[PET-OMat-S (machine-learned potential)] Al8P5As3 in Amm2, on the lattice of Al8P5Sb3: B0 = 49 GPa
[HSE06 hybrid DFT] C₁₄H₁₂CoN₂O₁₀ in P1̄, 2 GPa: computed VBM–CBM gap = 2.59 eV
[r2SCAN meta-GGA] A15 Nb₃Ir, under biaxial strain of -1.2% in the (111) plane: average DOS within approximately ±0.2 eV of the Fermi level = 0.603 states/eV per atom, energy difference ΔE with respect to the unstrained lattice = 5.763 meV atom⁻¹, half-trace of the in-plane stress tensor (compression negative) = -4.279 GPa
[r2SCAN meta-GGA] B₄PAsSb₂ in Amm2: volume per atom = 15.3 A^3/atom